First-principles data

According to rev-vdW-DF2, the (0 0 1) surface plane of Pb2PdCl6 in P2_1/c (8.1 Å thick layer) has an ionization energy of 6.54 eV.
At the DFT (r2SCAN) level, the (110) surface of Na5BrI4 in I4/mmm (12.7 Å film) shows an ionization energy of 6.30 eV.
According to DFT (r2SCAN), the (11-20) surface plane of BeZn2Se2Te in P3m1 (4.0 Å thick layer) has an ionization energy of 6.04 eV.
At the DFT (PBEsol) level, the (100) surface of Cs2PbCl2At2 in I4/mmm (5.7 Å film) shows an ionization energy of 5.34 eV.
At the optB86b-vdW level, the (0 1 0) surface plane of lithium azide (LiN3) in C2/m (11.5 Å thick layer) shows an ionization energy of 6.01 eV.
At the hybrid DFT (HSE06) level, the (1 0 0) surface plane of In5GaP6 in C2 (6.2 Å thick layer) shows an ionization energy of 5.59 eV.
According to PBEsol+D3(BJ), a sheet of In2Ga6Se7S (remark: doubtful) has an ionization energy of 5.54 eV.
At the hybrid DFT (HSE06) level, the (0 1 0) surface plane of ordered PbS0.75Se0.25 in Pmmn (9.0 Å thick layer) shows an ionization energy of 4.79 eV.